First-principles data

| Formula | Space group | System | Functional | Result |
|---|---|---|---|---|
| In₈SnPb | C2/m, no. 12 | -2.4% biaxial strain in the (010) plane, other dimensions held | r2SCAN | mean NN distance 3.217 Å; shortest Sn–X distance (X in the first shell) 3.241 Å; largest Sn–ligand distance in the first coordination shell 3.741 Å |
| HfTe | P-6m2 | - | rev-vdW-DF2 | V/N 23.6 A^3/atom |